First-principles data

r²SCAN+rVV10 predicts that yttrium–cerium co-doped tetragonal ZrO2 (P42/nmc), on 12.5% and 6.25% of cation sites respectively, with 3.12% of O sites vacant as compensation (stress-free, one quasi-random Zr26Y4Ce2O62 cell) has a volume per cation of 34.33 Å3.
rev-vdW-DF2 gives Al(CH3)2(ads) + Ti(CH3)Cl3(ads) → Al(CH3)2Cl(ads) + Ti(CH3)Cl2(ads) on Al-terminated γ-TiAl(110) (remark: this method missed its lab check; only an estimate, as no saddle converged) a barrier height from the separately adsorbed reactants of 0.42 eV.
r²SCAN+rVV10//rev-vdW-DF2 gives surface scission of the Ni–CH3N(CH2)CH2CH2N(CH3)CH3 bond, Ni(CH3N(CH2)CH2CH2N(CH3)CH3)* → Ni* + CH3N(CH2)CH2CH2N(CH3)CH3*, on NiSi(111) with mixed Ni/Si termination (remark: this method puts whole depositions too far uphill) an energy change of the surface reaction, each species adsorbed on its own of 0.45 eV.
RPBE predicts that Ga at the Σ5 (210)[001] symmetric tilt grain boundary in fcc Al (one solute atom per 0.89 nm²) (remark: only its sign in r2SCAN was checked against measurements) has a Rice-Wang change in cleavage work per impurity atom (negative when embrittling), impurity at its minimum-energy site on either cleaved surface of -0.33 eV.
harmonic transition-state theory on optB88-vdW//rev-vdW-DF2 gives the reaction Al(N(CH3)2)2(Cp)* → Al(N(CH3)2)2* + (Cp)* on Al-terminated Al3Ta(110) (remark: the same calculation in rev-vdW-DF2 missed its lab check on barriers; the barrier may be too low, as DFT didn't follow the whole path) a log10 of the forward rate coefficient in s⁻¹ at 200 °C of 2.0, a log10 of the forward rate coefficient in s⁻¹ at 300 °C of 4.0, a log10 of the forward rate coefficient in s⁻¹ at 400 °C of 5.3, a log10 of the reverse rate constant in s⁻¹ at 300 °C, per site at unit coverages of 3.1 and a log10 of the reaction probability per gas-surface collision at 300 °C of 0.0.
r²SCAN-D4/SMD//B3LYP-D4 predicts that Si-H cleavage by H2O(l) in SiH2F-H (3 further explicit waters, in pure water, associative path) (remark: this method missed its lab check; the change with temperature is unreliable) has a log10 of the per-bond transition state theory rate in s⁻¹ at 80 °C in pure H2O of 4.0 and a log10 of the per-bond transition state theory rate in s⁻¹ at 160 °C in pure H2O of 4.3.
LAK on r²SCAN geometries predicts that a Ga atom (bonded to 4 O; 3.72 Å from the defect) at interstitial H (charge -1; as a hydroxyl; nearest metals Zn at 2.6 Å, In at 2.8 Å, Ga at 2.9 Å, Ga at 2.9 Å and In at 3.1 Å) in InGaZnO4 (amorphous, low density, 5.53 g/cm³) (remark: such values missed their lab check; a learned potential made the glass; it may ionize in a larger cell; metals trap two of the electrons, and in HSE06 such forms are almost never as stable as charge +1; the sign means little, as η is near 1) has a ⁷¹Ga NMR quadrupolar coupling parameter C_Q of -17.3 MHz.
r²SCAN predicts that a substitutional Mn impurity at the In site (Mn(In)) in bixbyite diindium trioxide (on the 24d site with 6 O neighbours at a mean 2.19 Å) has a net atomic charge of Mn from Bader analysis, defect charge state +2 of 2.04 e, a net atomic charge of Mn from Bader analysis, defect charge state +1 of 1.99 e and a net atomic charge of Mn from Bader analysis, defect charge state 0 of 1.81 e.
rev-vdW-DF2 gives CH3N(CH2)CH3 adsorbed on Ir(111) a shortest adsorbate-to-substrate C–Ir bond distance of 2.10 angstrom, a shortest adsorbate-to-substrate N–Ir bond distance of 2.19 angstrom and a longest C-N bond length in the adsorbate of 1.51 angstrom.
r²SCAN + Landauer transport gives the Σ99 (557)[1-10] symmetric tilt grain boundary in rock-salt TiN (remark: this method missed its lab check on pure metals' clean boundaries; may not be converged) a RA of 0.980 fΩ m², an electron reflection coefficient R (mean) of 56.2 % and a Landauer G/A of 0.5737 ×10¹⁵ S/m².
RPBE-D3//r²SCAN+rVV10 predicts that GaMe3 adsorbed on amorphous SiO2 with 4.1 Si-CH3 per nm² (coverage 0.69 per nm², intact) (remark: not checked against measurements; one small patch, and a learned potential made the glass; at best metastable, as a reacted form is lower in r2SCAN+rVV10) has an adsorption energy E_ads (negative = exothermic) of -0.52 eV.
r²SCAN predicts that an N vacancy near the Si3N4/polar-Al0.25Ga0.75N interfaces (5.3 Å into the amorphous Si3N4 from interface 2, the N face, (000-1), of Al0.25Ga0.75N against Si3N4, at a site bonded to 3 Si) (remark: one site in one model; a metastable level in HSE06; includes a wider rearrangement of the stack; the same calculation in HSE06 missed its lab check) has a trap energy ET − EV for the +2/+1 transition, with respect to the Al0.25Ga0.75N valence band of 1.28 eV.
GGA-PBEsol predicts that diffusion of the Ir self-interstitial along the coincidence interface of IrAl(110) with Ta-terminated WC-type TaN(0001) (matched at 9:16 surface cells, rotated by 5.9°, TaN strained by -0.4% and -4.2%) (remark: the same calculation in r2SCAN missed its lab check; an idealized interface; a path might leave an antisite behind; may depend on the cell's width) has a migration activation energy Ea,m parallel to [001] of 1.53 eV, a migration activation energy Ea,m parallel to [1-10] of 1.53 eV, a minimum migration barrier over directions, relative to the bulk value of 0.91 eV and a migration barrier in the easiest direction minus the bulk's, plus the segregation energy of -2.81 eV.
RPBE on rescaled r²SCAN geometries predicts that H trapped at a vacancy of Ti in Ti2AlC in P63/mmc (H next to 3 Ti, one Al atom moved from its own site to a site of Ti) (remark: not checked against measurements; the lone vacancy reconstructs, with one Al atom moved from its own site to a site of Ti) has a binding energy Eb between the vacancy and the H interstitial (zero-point vibrations omitted, positive if binding is favourable) of 0.72 eV and an energy released when the vacancy captures an interstitial H atom (positive if exothermic, with r²SCAN zero-point correction) of 0.76 eV.
B3LYP-D4/C-PCM with 12 explicit outer waters gives the water-solvated [Sb(NH3)(OH)3] complex (seesaw, singlet) an average Sb–N distance for coordinated ammonia of 2.445 angstrom, a mean Sb–OH bond distance of 2.071 angstrom, a number of solute–outer water hydrogen bonds with the solute as donor of 4 and a number of H-bonds accepted from outer-shell waters of 5.
r²SCAN predicts that the C–P complex (C(N)–P(Si)) in beta-trisilicon tetranitride (charge 0, C1 symmetry, atom: the defect's C, with 1 P and 2 Si as neighbours) has a single-atom spring constant k_max along the stiffest direction with all other atoms clamped of 49.7 eV/Å², an on-site force constant along the intermediate principal axis (all other atoms fixed) of 40.0 eV/Å² and an on-site force constant along the softest direction (all other atoms fixed) of 7.90 eV/Å².
r²SCAN+rVV10 predicts that monoclinic (P21/c) Hf0.5Zr0.5O2 with Ge on 6.25% of the cation sites (stress-free, one quasi-random Hf15Zr15Ge2O64 cell) has an ECN(O) of 3.3 and an average length of bonds to O of 2.111 angstrom.
r²SCAN+rVV10 gives the short-circuited RuO2(100)/wz-AlN(0001)/RuO2(100) heterostructure with each electrode terminated by its O plane (8 cation planes thick, rutile RuO2 strained to fit the film, single domain, at the interface that the polarization points away from) (remark: not checked against measurements; an electrode reconstructed; an interface reacted) an areal density of N-N bonds of 1.2 per nm², a shortest length of N-N bonds of 1.39 Å and a mean length of N-N bonds of 1.39 Å.
HSE gives AgAuCd2 in Fm-3m (r2SCAN structure) (remark: the lattice has imaginary phonons at 295 K in one or more functionals) a Sharvin conductance per unit area through the (001) plane of 0.784 ×10¹⁵ S/m², a Sharvin conductance per unit area through the (110) plane of 0.766 ×10¹⁵ S/m² and a Sharvin conductance per unit area through the (111) plane of 0.799 ×10¹⁵ S/m².
ωB97M-V/C-PCM//B3LYP-D4 with no outer waters gives the aqueous equilibrium [Ru(H2O)6]²⁺ + C5H7O2⁻ ⇌ [Ru(C5H7O2)(H2O)4]⁺ + 2 H2O (ligand, in any protonation state: acetylacetonate) (remark: the same calculation in ωB97M-V/SMD missed its lab check; a structure keeps a stray imaginary mode) a log10 of the complex formation constant at 25 °C of 22.7.
harmonic transition-state theory on RPBE//rev-vdW-DF2 gives the reaction HCOOH* → HCOO* + H* on Mo(110) precovered with 6.2 O per nm² (1.12 nm² cell) (remark: the barrier may be too high, as the path starts above the reactants' lowest state) a log10 of the reverse rate constant in s⁻¹ at 300 °C, per site at unit coverages of 1.7.
r²SCAN+rVV10//rev-vdW-DF2 predicts that the reaction Ru(C2H5)Cp(CO)2* + O* → Ru(cyclo[CCHCHCHCH])(C2H5)(CO)2* + OH* on Ru(0001) precovered with 5.0 O per nm² (1.59 nm² cell) (remark: the same calculation in rev-vdW-DF2 missed its lab check on clean surfaces' barriers; the clean surface's cell may differ in width) has a ΔΔE_TS (covered − clean, each vs. gas phase) of 1.02 eV.
r²SCAN+rVV10 gives Ti-doped polar orthorhombic Hf0.5Zr0.5O2 (Pca2₁) with Ti on 18.8% of cation sites (stress-free, one quasi-random Hf13Zr13Ti6O64 cell) (remark: not checked against measurements) an ε∞ (mean) of 5.24.
B3LYP-D4/C-PCM gives the second transition state in the aqueous cleavage of the Si-N bond of Si(NH2)2(OH)-NHSiH3 (a cluster model of silicon nitride) by HF2⁻ (3 further explicit waters, etchant at 1 mol/L, associative path; at this point: H transfer) a Si-N bond distance (bond to the leaving group) of 1.905 angstrom and an imaginary frequency (absolute value) of 699 cm^-1.